| compound | space group | system | method | result |
|---|---|---|---|---|
| beta-PtI2 | - | (010) slab, thickness t = 17.0 Å | PBE | electron affinity χ 5.0 eV |
| MgSiAsP | I212121, #24 | - | r²SCAN+rVV10 | formation energy per atom -0.5 eV/atom |
| ordered TiCoSb0.25As0.75 | P-43m, #215 | - | MACE-MPA-0+D3(BJ) (machine-learned potential) | polycrystalline shear wave velocity 3.395 km s⁻¹; elastic Debye temperature θ_D 457.8 K |
| TiTaC2 | P2/m, #10 | - | r2SCAN | density of states within about 0.4 eV of the Fermi energy 0.272 states/eV per atom |
| As2Se3 | - | sheet | r2SCAN | IP 5.4 eV |
| Cd2HgZnS4 | Amm2 | - | SevenNet-l3i5 (machine-learned potential) | shear modulus (VRH average) 16.44 GPa; aggregate Young's modulus Y (VRH) 44.86 GPa; Γ-point frequency of the computational cell's topmost phonon branch 287.7 1/cm; energy relative to the composition-weighted average of Cd3ZnS4 and Hg3ZnS4 in their Amm2 forms 3.495 meV per atom; isotropic Poisson ratio (VRH) 0.364; longitudinal sound velocity v_l (polycrystalline) 3.854 km s⁻¹ |
| CdMg2ZnSe2Te2 | Cmm2 | - | PET-OMAD-S+D3(BJ) (machine-learned potential) | bulk modulus K 48 GPa |
| ordered Ta0.5Nb0.5N | Imm2, #44 | (100) slab, thickness t = 4.4 Å | PBEsol | vacuum work function 4.0 eV |